According to DFT-r2SCAN, VMnOs<sub>4</sub>Ge<sub>2</sub> (space group No. 123) has a largest atom-resolved magnetic moment of 3.39 μB, a magnetic polarization J of 0.43 T, an absolute value of the spin polarization at E<sub>F</sub> of 93 % and an E(lowest non-FM order) − E(FM) of 45 meV per magnetic atom.

According to DFT-HSE06, CuGe<sub>2</sub>P<sub>3</sub> (space group No. 44) has a computed direct band gap of 0.60 eV. Measurements on CuGe2P3 (E1, F-43m) find an optical gap of 0.9 eV (powder, 300 K, diffuse reflection).

At the r2SCAN+rVV10 level, Rb2NiCl6 (space group P-3m1) shows an enthalpy of formation of -1.4 eV atom⁻¹.

According to r2SCAN+D4, SiH<sub>4</sub> (space group No. 217) has a net magnetic moment μ of 0.0 μB/atom.

At the DFT-PBE level, AgBaErS3 (space group C2/m) shows an enthalpy of formation of -1.6 eV atom⁻¹.

According to DFT-PBE, cubic LuH<sub>2</sub> has a ρ<sub>calc</sub> of 9.30 g/cm3, an energy above the convex hull of competing phases of -25 meV per atom, a cohesive energy per atom of 3.56 eV atom⁻¹ and a D(E<sub>F</sub>) of 0.20 per eV per atom. In experiments on it, the density is 9.22 g/cm³ (fluorite).

At the DFT-HSE06 level, PrOI (space group No. 129) (remark: 4f levels left out) shows a computed E<sub>g</sub> of 4.7 eV.

At the DFT-PBE level, YBC<sub>3</sub> (space group No. 55) shows a cell volume per atom of 10 Å³ per atom.

According to r2SCAN+rVV10, Y2C6Te3 (space group P-3m1) has an enthalpy of formation of -0.7 eV atom⁻¹.

According to r2SCAN+U, CeYSc<sub>2</sub>O<sub>6</sub> (space group No. 11) has an enthalpy of formation of -3.9 eV atom⁻¹.

According to r2SCAN+rVV10, Y<sub>2</sub>CuO<sub>4</sub> (space group No. 64) has a net magnetic moment μ of 0.0 μB/atom.

According to DFT-r2SCAN, RbCa(NH<sub>2</sub>)<sub>3</sub> (space group No. 15) has a ρ<sub>calc</sub> of 2.23 g/cm3, an energy above the convex hull of competing phases of -7 meV per atom and a cohesive energy per atom of 3.42 eV atom⁻¹.